Calculated properties

r2SCAN+rVV10 predicts that LiCaAs in Pnma has a bulk modulus of 23 GPa.
GGA-PBE predicts that CrO$_{4}$Ti in Cmmm, orthorhombic has a bulk modulus of 210 GPa.
r2SCAN+U gives Al$_{3}$FeO$_{6}$ in R$\bar{3}$c, rhombohedral a bulk modulus of 245 GPa.
r2SCAN+rVV10 gives Cu2ZnGeSe4 in I-4 a bulk modulus of 71 GPa.
r2SCAN meta-GGA predicts that 2H-NaS$_{2}$Ta has a bulk modulus of 88 GPa.
r2SCAN meta-GGA gives B$_{4}$FeGd in Cmmm, orthorhombic a bulk modulus of 192 GPa.
r2SCAN+rVV10 gives AlCaO$_{4}$Sm in I4mm, tetragonal a bulk modulus of 183 GPa.
r2SCAN+rVV10 predicts that K4Nb4V2O17 in P-3m1 has a bulk modulus of 76 GPa.